Computed values

Te (space group Pm-3m), P = 1.5 GPa; HSE06 hybrid DFT; density of states N(E) averaged over approximately EF ± 0.2 eV 0.452 states/eV per atom; average Fermi velocity 18.97 10⁵ m/s